Simulation summary

Compound; Symmetry; Case; Method; Nearest-neighbor Mn-C distance (charge state +3) [Å]; Magnitude of the Mn displacement from its lattice site for defect charge +3 [Å]; Nearest-neighbor Mn-C distance (charge state +2) [Å]; Magnitude of the Mn displacement from its lattice site for defect charge +2 [Å]; Nearest-neighbor Mn-Si distance (charge state +1) [Å]; Magnitude of the Mn displacement from its lattice site for defect charge +1 [Å]
3C-SiC; F-43m; Mn on C's site; DD-RSH-CAM; 2.08; 1.40; 2.10; 1.42; 2.20; 1.15